Calculated properties

DFT (PBEsol) predicts that Ga₄AlAs₃Sb₂ (R3m) has a lowest optical-branch frequency at the BZ center (negative for an imaginary mode) of 35.27 cm-1. DFT (PBEsol) gives MgLaGa2Al (I-4m2) a lowest optical-branch frequency at the BZ center (negative for an imaginary mode) of 88.47 cm-1. r2SCAN meta-GGA predicts that MnCo₅Zn₂ (I4/mmm) has a lowest optical-branch frequency at the BZ center (negative for an imaginary mode) of 129.2 cm-1. PET-OMat-S (machine-learned potential) gives RuCo₂Ni (R3m) a lowest optical-branch frequency at the BZ center (negative for an imaginary mode) of 101.9 cm-1. PET-MAD-S 1.6 (machine-learned potential) gives Ti₄Nb₄Rh (I4/mmm) a lowest optical-branch frequency at the BZ center (negative for an imaginary mode) of 53.15 cm-1. DFT (PBEsol) predicts that Mg₄Pt₂PdAg (R3̄m) has a lowest optical-branch frequency at the BZ center (negative for an imaginary mode) of 70.10 cm-1. PET-OMat-S (machine-learned potential) predicts that Ni₂ZnAl₂ (P3̄m1) has a lowest optical-branch frequency at the BZ center (negative for an imaginary mode) of 125.5 cm-1. PET-OMat-S (machine-learned potential) gives Ni8Al (I4/mmm) a lowest optical-branch frequency at the BZ center (negative for an imaginary mode) of 180.7 cm-1.